DFT results

We ran LDA on TiSe2S [P21/m] (remark: doubtful: it includes the strain energy of another functional's geometry) and found that its energy of mixing from TiS3 and TiSe3 in the P21/m structure is 6.347 meV/atom.